Computed values

crystal; case; theory; remark; A_iso(¹⁷O) [MHz]; principal ¹⁷O hyperfine coupling constant of smallest magnitude [MHz]; intermediate-magnitude principal value of the ¹⁷O hyperfine tensor [MHz]; principal value of A(¹⁷O) with the largest magnitude [MHz]
InGaZnO4 quenched into the amorphous state at 270 K ps⁻¹; "O atom (neighbours Ga at 1.87 Å (which has 4 O), In at 2.15 Å (4 O), In at 2.21 Å (6 O), In at 2.54 Å (6 O); 3.45 Å from the defect) at an O vacancy holding one H (charge 0; as H on metal; the missing O was bonded to 1 In, 1 Ga and 2 Zn; nearest metals Ga at 1.8 Å, Zn at 1.9 Å, Zn at 2.2 Å, In at 2.4 Å and Zn at 3.4 Å)"; LAK on r2SCAN geometries; "not checked against measurements; a learned potential made the glass; it may ionize in a larger cell; this form is never the stable one in HSE06"; -62.3; -54.0; -54.3; -78.5